Computed values

When a freestanding (111)-oriented film of R3-phase HfO<sub>2</sub> (5 cation layers thick) (indexed on a 5.1 × 5.1 × 5.1 Å cell, at -1.5% biaxial strain, bare, faces named by its polarization as cut) is calculated with r2SCAN+rVV10 (remark: not checked against measurements), the in-plane stress σ along the 7.03 Å cell vector (bulk reference at the same strain, + tensile, − compressive) is -6.24 GPa, the yy component of the bulk stress tensor at equal strain (x along the 7.03 Å cell vector, z along the film normal, positive for tension) is -6.24 GPa and the magnitude of the in-plane shear stress along the 7.03 Å cell edge in the bulk crystal at the same strain is 0.01 GPa.